Within HSE06, K<sub>2</sub>LaTh<sub>5</sub>O<sub>11</sub>N in Cm is found to have a net spin moment of 0.00 μ_B/atom.